First-principles data

DFT (r2SCAN) gives tetragonal La2TaPt4Ge3 (space group P-4m2) a permittivity at 633 nm (ε1) of 8.3 and a permittivity at 633 nm (ε2) of 16.
DFT (r2SCAN) gives tetragonal MnPdAu2 (space group P4/mmm) a permittivity at 633 nm (ε1) of -3.9 and a permittivity at 633 nm (ε2) of 18.
DFT (r2SCAN) predicts that CuAuSb (space group F-43m) has a permittivity at 633 nm (ε1) of 4.4 and a permittivity at 633 nm (ε2) of 26.
DFT (r2SCAN) gives monoclinic CaY2ScSe4 (space group P2/m) a permittivity at 633 nm (ε1) of -2.4 and a permittivity at 633 nm (ε2) of 1.7.
DFT (r2SCAN) predicts that cubic Ca2Pt2O7 (space group Fd-3m) has a permittivity at 633 nm (ε1) of 4.8 and a permittivity at 633 nm (ε2) of 0.88.
DFT (r2SCAN) gives tetragonal SrPd4Sn4 (space group I4/m) a permittivity at 633 nm (ε1) of -2.7 and a permittivity at 633 nm (ε2) of 35.
DFT (r2SCAN) gives orthorhombic Rh2ZnGa (space group Pmma) a permittivity at 633 nm (ε1) of 1.7 and a permittivity at 633 nm (ε2) of 17.
DFT (r2SCAN) predicts that orthorhombic Nb3Rh3Ir2 (space group Pmmm) has a permittivity at 633 nm (ε1) of 2.6 and a permittivity at 633 nm (ε2) of 38.
DFT (r2SCAN) predicts that Sr2Pd2Pt (space group Immm) has a permittivity at 633 nm (ε1) of 1.5 and a permittivity at 633 nm (ε2) of 11.
DFT (r2SCAN) gives TiFeNiSn (space group F-43m) a permittivity at 633 nm (ε1) of 10 and a permittivity at 633 nm (ε2) of 19.
DFT (r2SCAN) gives MgIrPd2B (space group P4/mmm) a permittivity at 633 nm (ε1) of -0.72 and a permittivity at 633 nm (ε2) of 28.
DFT (r2SCAN) predicts that rhombohedral Y3RhZn8 (space group R3m) has a permittivity at 633 nm (ε1) of -0.96 and a permittivity at 633 nm (ε2) of 21.
DFT (r2SCAN) predicts that monoclinic RhPt2B (space group Cm) has a permittivity at 633 nm (ε1) of -9.6 and a permittivity at 633 nm (ε2) of 20.
DFT (r2SCAN) predicts that orthorhombic Ca3Ni6Sn5 (space group Immm) has a permittivity at 633 nm (ε1) of -2.8 and a permittivity at 633 nm (ε2) of 13.
DFT (r2SCAN) predicts that tetragonal La2RuPt3Ga4 (space group P-4m2) has a permittivity at 633 nm (ε1) of -3.0 and a permittivity at 633 nm (ε2) of 18.
DFT (r2SCAN) gives orthorhombic Ca3Rh2P3 (space group Cmcm) a permittivity at 633 nm (ε1) of 1.0 and a permittivity at 633 nm (ε2) of 11.